Computed values

| Compound | Space group | Case | Functional | Result | experiment |
|---|---|---|---|---|---|
| spinel Fe2MnO4 | Fd-3m, no. 227 | - | r2SCAN+U | E_f -1.8 eV per atom | formation enthalpy -292.8 kcal/mol, or -1.814 eV/atom (spinel, 298 K, galvanic cell EMF) |
| cubic Al4CuNi3 (211) | Im-3m, no. 229 | spin-paired calculation | r2SCAN | E_vac − EF 4.7 eV | - |
| orthorhombic GaZrSc3Si2Te | Cmcm, no. 63 | - | r2SCAN | net spin moment 0.0 μ_B/atom | - |
| InPO4 | Pmn21 | - | r2SCAN | E_f -2.2 eV per atom | - |